Task: estimate the r²SCAN result for orthorhombic Os₃WB₄ (space group Fmm2).
Answer: D_calc 15.76 g/cm^3, decomposition energy ΔE_d (compound minus competing phases) 64 meV per atom, cohesive energy per atom 7.37 eV per atom and electronic density of states at the Fermi level N(E_F) 0.34 per eV per atom